Computed values

When the product complex of the gas-phase ligand exchange VOCl3 + Al(N(CH3)2)3 → VO(N(CH3)2)Cl2 + Al(N(CH3)2)2Cl (singlet state) is calculated with PBE0-D3(BJ)//ωB97X-D3(BJ) (remark: not checked against measurements), the relative enthalpy ΔH at 298 K (isolated reactants taken as zero) is -221.6 kJ mol⁻¹. We ran r2SCAN-D4//ωB97X-D3(BJ) on the reactant complex of the gas-phase abstraction Rh(EtCp)(CO)2 + Cl → Rh(cyclo[C(CHCH3)CHCHCHCH])(CO)2 + HCl (doublet state) (remark: not checked against measurements) and found that its relative enthalpy ΔH at 298 K (isolated reactants taken as zero) is -153.6 kJ mol⁻¹. When the reactant complex of the gas-phase abstraction Rh(EtCp)(CO)2 + O → Rh(cyclo[C(CHCH3)CHCHCHCH])(CO)2 + OH (triplet) is calculated with ωB97M-V//ωB97X-D3(BJ) (remark: not checked against measurements), the relative enthalpy ΔH at 298 K (isolated reactants taken as zero) is -63.6 kJ mol⁻¹. We ran PW6B95-D3(BJ)//ωB97X-D3(BJ) on the reactant complex of the gas-phase ligand exchange Mo(CH2CHCH2)Cp(CO)2 + Al(C2H5)3 → Mo(C2H5)Cp(CO)2 + Al(CH2CHCH2)(C2H5)2 (singlet state) (remark: not checked against measurements) and found that its relative enthalpy ΔH at 298 K (isolated reactants taken as zero) is -36.5 kJ mol⁻¹.